{"compound": "IrSi", "space_group": "Pnma, orthorhombic", "system": "vanadium at the Si position", "method": "r²SCAN", "remark": "not checked against measurements", "dissolution energy of V with elemental bulk V and Si as reference states [eV]": 1.29}
{"compound": "a-SiO2 (normal density, bond-switching model)", "system": "one Xe atom, at the minimum-energy site of one simulation cell, centre 3.22 Å from the closest atom of the guest-free glass, closest contact Xe···O = 3.30 Å", "method": "rev-vdW-DF2 on r²SCAN+rVV10 geometries", "remark": "not checked against measurements; the glass is a bond-switching model", "dissolution energy (referenced to the free gas, negative if favorable) [eV]": -0.16}
{"compound": "ScAl", "space_group": "Pm-3m", "system": "Ga on Sc's site, rich limits set by the pure elements or spontaneous vacancies, ignoring other compounds", "method": "optB86b-vdW on r²SCAN geometries", "remark": "not checked against measurements", "defect formation energy of dissolved Ga, Sc-rich chemical potentials, bulk Ga reference [eV]": 1.06, "defect formation energy of dissolved Ga, Al-rich chemical potentials, bulk Ga reference [eV]": 0.11}
{"compound": "Ta4N5", "space_group": "I4/m, tetragonal", "system": "C at a vacancy trap on the Ta sublattice, C coordinated to 1 N, host N displaced off-site, vacancy formation energy included, C referenced to diamond and removed Ta to elemental Ta", "method": "r²SCAN", "remark": "not checked against measurements; a site further from the vacancy may bind it more", "solution energy without ZPE correction [eV]": 4.96}
{"compound": "WC", "space_group": "P-6m2", "system": "Fe on W's site", "method": "PBEsol on r²SCAN geometries", "remark": "not checked against measurements", "dissolution energy of Fe with elemental bulk Fe and W as reference states [eV]": 1.92}
{"compound": "OsAl", "space_group": "Pm-3m", "system": "Cu on Os's site, rich limits set by the pure elements or spontaneous vacancies, ignoring other compounds", "method": "optB86b-vdW on r²SCAN geometries", "remark": "not checked against measurements", "defect formation energy of dissolved Cu, Os-rich chemical potentials, bulk Cu reference [eV]": 0.10, "defect formation energy of dissolved Cu, Al-rich chemical potentials, bulk Cu reference [eV]": -0.63}
{"compound": "interstitially incorporated Rh in amorphous La2O3", "system": "charge state 0, averaged over the lowest-energy site in each cell", "method": "r²SCAN+rVV10 on r²SCAN geometries", "remark": "not checked against measurements; a learned potential made the glass; the glass settled further in some cells; an electronic state is unsure", "solution energy referenced to bulk Rh [eV]": 1.68, "insertion energy relative to an isolated Rh atom [eV]": -4.11}
{"compound": "Pt", "space_group": "Fm-3m, cubic", "system": "P at a vacancy trap site, P coordinated by 8 Pt, vacancy formation energy included, P referenced to gas-phase P2", "method": "PBEsol on rescaled r²SCAN geometries", "remark": "not checked against measurements; run without spin, though r2SCAN would give the crystal moments", "solution energy without ZPE correction [eV]": -1.18, "zero-point-corrected dissolution energy (zero-point term from r²SCAN) [eV]": -1.17}